{"formula": "B2 nickel monoaluminide", "case": "substitutional Nb impurity at the Al site", "xc": "DFT-PBEsol", "remark": "not checked against measurements", "formation energy relative to the unstrained crystal at -1.5% hydrostatic volume strain [meV]": 109, "formation energy relative to the unstrained crystal at +1.5% hydrostatic volume strain [meV]": -103, "formation energy shift under -2% in-plane biaxial strain on (001) [meV]": 109, "formation energy shift under +2% in-plane biaxial strain on (001) [meV]": -82, "change in defect formation energy at -1% strain under uniaxial stress along [100] [meV]": 16, "change in defect formation energy at +1% strain under uniaxial stress along [100] [meV]": -14}
{"formula": "Chevrel-phase Mo3Se4", "case": "r2SCAN structure", "xc": "DFT-r2SCAN", "ρ₀λ product along a (constant mean free path approximation) [×10⁻¹⁶ Ω m²]": 64.9, "c-axis ρ₀λ figure of merit in the constant-mean-free-path approximation [×10⁻¹⁶ Ω m²]": 100, "ρλ (constant λ, from direction-averaged σ) [×10⁻¹⁶ Ω m²]": 73.6}
{"formula": "methylated a-SiO2 representing SiOCH, with surface densities of 2.8 nm⁻² for Si-CH3 and 1.4 nm⁻² for OH", "case": "reaction O-H* + Ta(NtBu)(NMe2)3 → O-Ta(NtBu)(NMe2)2* + HNMe2 (Ta(NtBu)(NMe2)3 = (tert-butylimido)tris(dimethylamido)tantalum) at a full inhibitor layer of (dimethylamino)trimethylsilane (bound by SiMe3(NMe2) + H* → SiC3H9* + C2H7N; 0.7 per nm²), 1.45 nm² cell, gas at 10 Pa", "xc": "transition-state theory on rev-vdW-DF2//r²SCAN+rVV10", "remark": "not checked against measurements; one patch of a glass that a learned potential made; the slab may have a lower form; with estimated vibrations", "base-10 logarithm of the per-site net rate in s⁻¹ at 150 °C, assuming no competing reactions": -1.1, "base-10 logarithm of the per-site net rate in s⁻¹ at 250 °C, assuming no competing reactions": -1.6, "base-10 logarithm of the per-site net rate in s⁻¹ at 350 °C, assuming no competing reactions": -1.8}
{"formula": "AlN(0001) with 3/4 ML of F (1 ML = one per top-layer Al atom)", "case": "surface Al atom (bonded to 3 N, and to Cl of the adsorbate; 1.7 Å below the adsorbate-free surface's top heavy atom) beside reacted AlCl3 (split into AlCl2 (on Al and F) and Cl (on Al)), coverage 1.00 per nm²", "xc": "HSE06 ΔSCF on r²SCAN+rVV10 geometries", "remark": "its lab check passed, but had no case like this; the slab has an unscreened polarization field; the slab's own field lowers the top's lines by roughly 0.55 eV against the substrate's; other products may be lower", "ΔE_B(Al 2p3/2) relative to the substrate line [eV]": -0.15}
{"formula": "In-substituted polar orthorhombic Hf0.5Zr0.5O2 with In on 18.8% of cation sites and 4.69% of the O sites vacant to compensate it", "case": "stress-free, one quasi-random Hf13Zr13In6O61 cell", "xc": "r²SCAN+rVV10", "remark": "the polar phase is strongly distorted; a more distorted form of the stress-free polar phase is lower", "Bader charge of In (average) [e]": 2.00, "Bader charge of Hf (average) [e]": 2.73, "Bader charge of Zr (average) [e]": 2.68, "Bader charge of O (average) [e]": -1.35}
{"formula": "gas-phase reaction SiHMe(OEt)2 + HF → SiHF(OEt)2 + CH4", "xc": "PBE0-D3(BJ)", "remark": "not checked against measurements; the barrier from the reactants' complex may be much higher", "one-step enthalpic barrier at 298 K, measured from the isolated reactants [kJ mol⁻¹]": 120.9, "ΔS‡ (298 K, 1 bar), one step, relative to separated reactants [J/(mol K)]": -163}
{"formula": "gas-phase ion-pair formation e⁻ + Ti(tBu)Cl3 → TiCl3⁻ + tBu⁺ + e⁻", "xc": "ωB97M-V//ωB97X-D3(BJ)", "remark": "not checked against measurements", "thermodynamic threshold (T = 0 K) [eV]": 6.28}
{"formula": "H/Si(100)-(2×1) at one H per dimer atom", "case": "full inhibitor layer of acetic acid (bound by AcOH + H* → C2H3O2* + H2), 1.18 nm² cell, 6.8 molecules per nm²", "xc": "optB88-vdW//r²SCAN+rVV10", "remark": "r2SCAN+rVV10 missed its lab check on layers' densities and losses; this layer may not form", "mean energy of reaction per molecule [eV]": -0.88, "reaction energy of putting back the most weakly held molecule [eV]": -0.89}
{"formula": "reaction IrCl2Br(g) + e⁻ → IrCl2⁺(g) + Br(g) + 2e⁻", "xc": "B2GP-PLYP-D3(BJ)//ωB97X-D3(BJ)", "remark": "not checked against measurements", "thermodynamic threshold (T = 0 K) [eV]": 11.99}
{"formula": "bare C54-TiSi2(001)", "case": "surface Si atom (bonded to 2 Si and 3 Ti, and to O of the adsorbate; level with the adsorbate-free surface's top heavy atom) beside intact adsorbed acetone, coverage 0.64 per nm²", "xc": "r²SCAN ΔSCF on r²SCAN+rVV10 geometries", "remark": "its lab check passed, but had no case like this; the thin slab distorts; the surface is metastable, as it has a lower form", "Si 2p3/2 BE (vs. E_F, one-point calibration to experiment) [eV]": 99.81, "ΔE_B(Si 2p3/2) relative to the substrate line [eV]": 0.83, "Si 2p3/2 XPS shift due to initial-state effects, measured from the substrate's own peak [eV]": 0.80, "Si 2p3/2 XPS shift due to final-state effects, measured from the substrate's own peak [eV]": 0.03}
{"formula": "amorphous In2O3", "case": "O atom (bonded to 4 In; 3.35 Å from the defect) at interstitial H (charge -1; as H on metal; nearest metals In at 1.8 Å, In at 1.9 Å, In at 3.2 Å, In at 3.3 Å and In at 3.4 Å)", "xc": "DFT-r2SCAN", "remark": "such values missed their lab check; a learned potential made the glass; usually not the lowest form at this charge; includes a lasting rearrangement of the glass", "¹⁷O quadrupolar coupling constant C_Q [MHz]": -4.27, "electric field gradient asymmetry parameter": 0.39}
{"formula": "gadolinium-doped tetragonal ZrO2 (space group P42/nmc) with Gd on 6.25% of its cation sites and compensating vacancies on 1.56% of its O sites", "case": "clamped to the polar phase's (111) plane at -3% biaxial strain, in its own lowest orientation, one quasi-random Zr30Gd2O63 cell", "xc": "DFT-r2SCAN", "remark": "the same calculation in r2SCAN+rVV10 missed its lab check; the tetragonal cell is distorted, and is tetragonal only on average", "energy relative to the antipolar Pbca film [meV per formula unit]": -44.8}
{"formula": "clean W(110)", "case": "reaction HCOOH → CHO2* + H* (by C-H scission), 1.13 nm² cell", "xc": "RPBE//r²SCAN+rVV10", "remark": "r2SCAN+rVV10 missed its lab check on barriers", "E_a from the adsorbed state [eV]": 0.37, "ΔE‡ relative to the separated reactants [eV]": -0.38}
{"formula": "w-GaN(0001) capacitor (Pt(111) electrodes, shorted, V = 0)", "case": "8 cation planes thick, fcc Pt strained to fit the film, abrupt single-domain model, planes counted from the interface that the polarization points away from", "xc": "r²SCAN+rVV10", "remark": "not checked against measurements", "out-of-plane polar displacement of cations relative to anions in cation layer 1 [Å]": 0.59, "out-of-plane polar displacement of cations relative to anions in cation layer 2 [Å]": 0.64, "out-of-plane polar displacement of cations relative to anions in cation layer 3 [Å]": 0.64, "out-of-plane polar displacement of cations relative to anions in cation layer 4 [Å]": 0.64, "out-of-plane polar displacement of cations relative to anions in cation layer 5 [Å]": 0.64, "out-of-plane polar displacement of cations relative to anions in cation layer 6 [Å]": 0.64}
{"formula": "Ga0.75Sc0.25N, layered hexagonal, buckling suppressed by constraint, Y dopant on 8.33% of cation sites", "case": "stress-free, one quasi-random Ga32Sc12Y4N48 cell", "xc": "HSE06 on r²SCAN+rVV10 geometries", "remark": "this method missed its lab check", "computed E_g (counting any defect levels) [eV]": 2.57}
{"formula": "dissociation of adsorbed CH3CHCHCH2 into adsorbed CH2CHCHCH2 and H on Ru(10-15)", "xc": "harmonic transition-state theory on RPBE//rev-vdW-DF2", "log10(k_1/s⁻¹), forward step, T = 200 °C": 11.6, "log10(k_1/s⁻¹), forward step, T = 300 °C": 11.7, "log10(k_1/s⁻¹), forward step, T = 400 °C": 11.9, "300 °C reverse rate constant per site at unit coverages, log10(k/s⁻¹)": 7.3}
{"formula": "reaction Ir(acac)3* → Ir(CH3C(O)CC(CH3)O)(acac)2* + H* on Ir(111) precovered with 1.2 acac per nm²", "case": "1.61 nm² cell, acac: acetylacetonate", "xc": "optB88-vdW//rev-vdW-DF2", "remark": "the same calculation in rev-vdW-DF2 missed its lab check on clean surfaces' barriers; any barrier to entering the layer is left out", "saddle-point energy with respect to the gaseous reactant [eV]": -1.47}
{"formula": "isolated slab with 6 metal-atom layers built from bulk antipolar Pbca HfO2 in the (100) orientation", "case": "indexed on a 10.0 × 5.2 × 5.0 Å cell, 2×1 cell, bare", "xc": "LDA on r²SCAN+rVV10 geometries", "remark": "not checked against measurements", "surface energy per unit area (mean of both faces) [J m-2]": 2.09, "energy with respect to the bulk monoclinic (P21/c) phase [meV per cation]": 600.4, "energy of the parent bulk crystal relative to the bulk monoclinic (P21/c) phase [meV per cation]": 28.9, "absolute electrostatic potential energy difference between the vacuum regions on either side of the slab [eV]": 0.00}
{"formula": "porous organosilicate glass (SiCOH) with two methyl groups to three Si (modelled as Si27C18O45H54)", "case": "reaction Si-CH3 + HCl → Si-Cl + CH4 of one molecule with one Si-CH3 bond, at one 1.83 Å bond picked as typical, with the attacked Si bonded to 3 O and 1 C, and the leaving C to 3 H and 1 Si at angles of 110°, 110° and 112° to the bond", "xc": "rev-vdW-DF2 on r²SCAN+rVV10 geometries", "remark": "the same calculation in r2SCAN+rVV10 missed its lab check on reaction energies; the glass is a bond-switching model", "ΔE_rxn (vs. free molecule + empty glass, by-product removed to the gas phase, negative = favourable) [eV]": -0.94}
{"formula": "dissociation of adsorbed CH2CH(CH2)O into adsorbed CH2CH(CH)O and H on Rh(211)", "xc": "harmonic transition-state theory on rev-vdW-DF2", "remark": "this method missed its lab check on barriers", "log10(k_1/s⁻¹), forward step, T = 200 °C": 10.8, "log10(k_1/s⁻¹), forward step, T = 300 °C": 11.2, "log10(k_1/s⁻¹), forward step, T = 400 °C": 11.4, "300 °C reverse rate constant per site at unit coverages, log10(k/s⁻¹)": 6.9}
{"formula": "Al5Mo", "sg": "R-3c", "case": "Al self-interstitial", "xc": "PBEsol + defect scattering theory", "remark": "not checked against measurements; a host atom left its site as it relaxed; may depend on the cell's size; another form has nearly the same energy; may not be converged with the cell's size", "direction-averaged residual resistivity per atomic percent in the dilute limit [μΩ cm per at.%]": 21.3}
{"formula": "rutile SnO2", "sg": "P42/mnm", "case": "Rh on Sn's site", "xc": "G0W0@r²SCAN + r²SCAN relaxation energies", "remark": "less sure for a partly filled d or f shell; the host's gap may be too narrow; not converged with the cell's size; not checked against measurements", "(0/1-) charge transition level above the VBM [eV]": 2.60}
{"formula": "amorphous mixed oxide of indium, gallium and zinc in the atomic proportions 3:1:1", "case": "O atom (neighbours Ga at 1.90 Å (which has 4 O), In at 2.27 Å (6 O), In at 2.37 Å (4 O), In at 2.40 Å (5 O); 3.03 Å from the defect) at an O vacancy (charge +1; the missing O was bonded to 3 In and 1 Ga; nearest metals In at 1.9 Å, Ga at 2.0 Å, In at 2.7 Å, In at 2.7 Å and In at 3.6 Å)", "xc": "LAK on r²SCAN geometries", "remark": "not checked against measurements; a learned potential made the glass; this form is never the stable one in HSE06", "oxygen-17 isotropic hyperfine coupling (HFC) [MHz]": -56.0, "oxygen-17 principal hyperfine parameter A of smallest magnitude [MHz]": -45.0, "intermediate-magnitude principal component of the oxygen-17 hyperfine interaction [MHz]": -45.4, "largest-magnitude principal component of the oxygen-17 hyperfine interaction [MHz]": -77.5}
{"formula": "aqueous-phase hydrolysis of the Ge-Sn linkage by water in the Ge(OH)3-SnH3 cluster representing GeSn", "case": "3 further explicit waters, in pure water, associative path", "xc": "ωB97M-V/SMD//B3LYP-D4", "remark": "this method missed its lab check; the change with temperature is unreliable", "ΔG‡ at 80 °C (maximum rise in G from the reactants or any prior minimum) [kJ mol⁻¹]": 146.4, "log10 of the Eyring rate constant per bond (s⁻¹) in pure water at 80 °C": -8.8, "ΔG‡ at 160 °C (maximum rise in G from the reactants or any prior minimum) [kJ mol⁻¹]": 160.2, "log10 of the Eyring rate constant per bond (s⁻¹) in pure water at 160 °C": -6.4}
{"formula": "beta-silicon nitride", "case": "substitutional Gd impurity at the Si site", "xc": "DD-RSH-CAM", "remark": "this method missed its lab check on levels", "zero-phonon transition energy for electron capture by the q = 0 defect [eV]": 5.14, "lattice reorganization energy λ (e⁻ capture, initial q = 0) [eV]": 1.93, "peak emission energy E_em for electron capture at charge 0 (if radiative) [eV]": 3.21, "luminescence band width at 300 K for capture of an electron by the defect with charge 0 [eV]": 0.92}
{"formula": "single Si vacancy in the near-interface region of SiO2 on (110)-oriented Si", "case": "8.6 Å into the Si from interface 1, at a site bonded to 4 Si", "xc": "DFT-r2SCAN", "remark": "one site in one model; shallow levels aren't counted", "charge state of lowest formation energy with E_F at the silicon valence band edge [e]": 0.00, "thermodynamically stable charge state for E_F at the Si CBM [e]": -2}
{"formula": "EtSH adsorbed on Si0.5Ge0.5(100)-(2×1), with one Cl on each dimer atom", "case": "coverage 0.82 per nm², intact", "xc": "r²SCAN+rVV10", "remark": "one random arrangement of the alloy", "distortion energy of the surface on adsorption [eV]": 0.00, "E_def(adsorbate) [eV]": 0.03, "interaction energy of adsorbate and substrate frozen in their adsorbed geometries [eV]": -0.28, "E_c^nl contribution to E_ads [eV]": -0.17}
{"formula": "NH adlayer on the Mo/N-terminated β-Mo2N(001) surface", "case": "1.08 nm² cell", "xc": "RPBE//rev-vdW-DF2", "remark": "not checked against measurements; at best metastable in rev-vdW-DF2", "mean reaction energy per adsorbate for forming the adlayer from NH3(g) and H2(g), at 14.8 nm⁻² [eV]": 0.93}
{"formula": "the gas-phase reaction SbCl2(NH2) → SbCl2 + NH2", "xc": "a collision-limit estimate on CCSD(T)//PBE0-D3(BJ)", "remark": "not checked against measurements", "upper bound on log10(k∞/s⁻¹) at 200 °C": -13.1, "upper bound on log10(k∞/s⁻¹) at 300 °C": -7.8, "upper bound on log10(k∞/s⁻¹) at 400 °C": -4.1}
{"formula": "polar orthorhombic (Pca21) ZrO2 with Sr on 3.12% of the cation sites and compensating vacancies on 1.56% of the O sites", "case": "(001) film at +2% biaxial strain, one quasi-random Zr31SrO63 cell, single domain, axis 1 the long one and 3 along the polarization as counted from fluorite", "xc": "DFT-PBEsol", "remark": "not checked against measurements", "effective d33 of a film clamped by its substrate, along the film normal [pm/V]": -6.60}
{"formula": "aqueous ligand exchange reaction [Sn(HO2)2(OH)4]²⁻ + H2O2 → [Sn(HO2)3(OH)3]²⁻ + H2O", "case": "ligand, in any protonation state: peroxide", "xc": "ωB97M-V/C-PCM//B3LYP-D4 with no outer waters", "remark": "not checked against measurements, and ωB97M-V/SMD's mean absolute error on binding constants is 8.1 log units", "logarithm of the equilibrium constant (log_10 K) at 25 °C": 1.4}
{"formula": "antipolar orthorhombic (Pbca) HfO2 with Y on 12.5% of the cation sites and Nb on 12.5% of the cation sites", "case": "stress-free, one quasi-random Hf24Y4Nb4O64 cell", "xc": "DFT (LDA)", "remark": "not checked against measurements", "shortest axis of the pseudocubic unit cell [Å]": 4.969, "intermediate pseudo-cubic cell parameter [Å]": 5.024, "longest pseudocubic axis [Å]": 5.188}